Computed values

Within r²SCAN, YPd<sub>3</sub>AuB in P6/mmm, No. 191 is found to have a CIELAB lightness of 80, a CIELAB a* (+ red, − green) of 2, a CIELAB b* of 6 and a C*<sub>ab</sub> of 6.